Calculated properties

With rev-vdW-DF2, we obtain for orthorhombic FeNiSSe (Pmm2) ((001) biaxial strain, ε = +2%) a net spin moment of 0.0 Bohr magnetons per atom.
Calculations on monoclinic GaAlO3 (Cm) ((100) biaxial strain, ε = +1.5%) with PBEsol yield a length of lattice vector a of 11.89 angstrom, a b lattice parameter of 3.028 angstrom, a cell parameter along the c axis of 5.808 angstrom, a crystal density of 4.747 g/cm³, an avg. NN distance rNN of 1.835 angstrom and a distance from oxygen to the closest atom in its first coordination shell of 1.788 angstrom.
Calculations on tetragonal La2ScAlO6 (P4/mmm) (P = 7.5 GPa) with r²SCAN yield a length of lattice vector a of 3.900 angstrom, a cell parameter along the c axis of 7.670 angstrom, a crystal density of 6.343 g/cm³, an avg. NN distance rNN of 2.052 angstrom, a distance from lanthanum to the closest atom in its first coordination shell of 2.692 angstrom and a longest La–neighbour distance in the first coordination sphere of 2.779 angstrom.
Calculations on rhombohedral Hf4ZrC5 (R-3m) with PET-OMAD-S (machine-learned potential) yield an E_f of -1.0 eV atom⁻¹.
Calculations on FeNi3B2 (Fmm2) (+0.75% biaxial strain in the (100) plane) with PET-OMat-S (machine-learned potential) yield a volume per atom of 9 Å³/atom.
With PBEsol, we obtain for tetragonal TiNbAl6 (P4/mmm) a density of states N(E) averaged over approximately EF ± 0.2 eV of 0.293 states/eV per atom, a GH of 102.8 GPa, a polycrystalline Young's modulus (Hill) of 240.9 GPa, an elastic constant C11 of 230.0 GPa, an elastic constant C12 of 96.76 GPa and an elastic constant C13 of 47.72 GPa.
With LAK, we obtain for tetragonal KLaRu2O6 (I-42m) ((001) biaxial strain, ε = -1.5%) a net spin moment of 0.4 Bohr magnetons per atom.
With PET-OMat-S (machine-learned potential), we obtain for tetragonal TiRuIrAl (P4mm) (uniaxially strained by -1% along [110]) a strain energy per atom of 1.379 meV per atom and a uniaxial tensile stress (negative in compression) of -3.121 GPa.
With HSE06@PBE, we obtain for a 2D sheet of magnesium bromide a theoretical direct gap Eg,dir of 5.703 eV.
Calculations on C15 ScCo2 with r²SCAN yield a density of states N(E) averaged over approximately EF ± 0.2 eV of 0.928 states/eV per atom, a spin polarization P close to the Fermi level of -59.09 % and a largest single-site spin moment (m_max) of 1.441 Bohr magnetons.
Calculations on cubic VFeSb (F-43m) with WC yield an elastic constant C11 of 301.2 GPa and an elastic constant C12 of 105.9 GPa.
In the lab, InAsO4 (phase not stated) shows a formation enthalpy of -233.8 kcal/mol (298 K). With PBE+D3(BJ), we obtain for trigonal indium arsenate (P3_121) (remark: doubtful: it includes the strain energy of another functional's geometry) an E_f of -1.3 eV atom⁻¹.
Calculations on trigonal In2GaP2Sb (P3m1) with LDA yield an E_f of -0.1 eV atom⁻¹.
With PBE, we obtain for rhombohedral BaMgS2 (R-3m) (remark: without LO-TO splitting) an ω_max(Γ) of 257 cm⁻¹.
Calculations on monoclinic La4Y2O9 (C2/m) with PBE yield a volume per atom of 16 Å³/atom.
With r²SCAN, we obtain for rhombohedral NbAg (R-3m) an E_f of 0.3 eV atom⁻¹.